DFT results

[r2SCAN meta-GGA] Ta2Ir3B5 [Imm2]: energy of formation = -0.53 eV/atom
[r2SCAN+rVV10] Zr3S [P42/n]: energy of formation = -0.94 eV/atom